| Formula | Space group | System | Theory | Remark | Result |
|---|---|---|---|---|---|
| amorphous In-Ga-Zn oxide (In:Ga:Zn = 1:4:1) | - | O atom (neighbours Ga at 1.89 Å (which has 4 O), Ga at 1.90 Å (5 O), In at 2.18 Å (6 O)), defect-free, quenched sample 1, 1 eV broadening, energy scale calibrated to ZnO's measured peak | r2SCAN with half a core hole | such values missed their lab check; a learned potential made the glass | leading-edge position of the O K-edge XAS at σ$_{abs}$ = 0.25 Mb 532.84 eV; centroid energy of the O K-edge absorption spectrum between 528 and 548 eV 539.00 eV; O K-edge XANES peak energy (peak 1 of 3) 535.1 eV; photon energy of O K-edge absorption peak 2 of 3 537.4 eV; energy position of peak 3 of 3 in the O K-edge absorption spectrum 539.6 eV |
| orthorhombic zirconium disilicide (ZrSi$_{2}$) | No. 63 | freestanding 0.83-nm-diameter nanowire oriented along the [100] direction, 12-atom Zr$_{4}$Si$_{8}$ repeat unit | DFT (r2SCAN) | - | fraction of bulk bonds broken in the ideal cut (bond cutoff 3.27 Å) 31 %; ratio of undercoordinated to total atoms N$_{uc}$/N$_{tot}$ for the ideal bulk truncation 83 % |
| EtOH adsorbed on β-Si3N4(10-10) with 4.5 NH2 and 4.5 NH per nm² | - | not dissociated, surface concentration 0.76E14 cm-2 | rev-vdW-DF2//r2SCAN+rVV10 | not checked against measurements | adsorption energy E$_{ads}$ (negative = exothermic) -0.73 eV |
| gas-phase reaction MoH2Cp2 + Si(OOH)(OSiH3)3 → MoH(OOSi(OSiH3)3)Cp2 + H2 | - | second reactant: a molecular model of a hydroperoxide; surface modeled: silica | PBE0-D3(BJ)//ωB97X-D3(BJ) | not checked against measurements; another of the model's groups binds in the highest saddle, which may lie too low | enthalpy of activation at 298 K (singlet pathway, from separated reactants) 129.5 kJ/mol |